[ωB97M-V//ωB97X-D3(BJ)] gaseous Rh(OMe), name: methoxorhodium (remark: a ground state's spin is unsure; spin-contaminated): Rh 5s weight in the excess-electron MO of the relaxed anion = 78 %, Rh 4d weight in the excess-electron MO of the relaxed anion = 14 %, fraction of the relaxed anion's excess-electron orbital outside the occupied free-atom shells = 7 %, root-mean-square orbital radius r_rms of the excess electron (relaxed anion) = 2.3 Å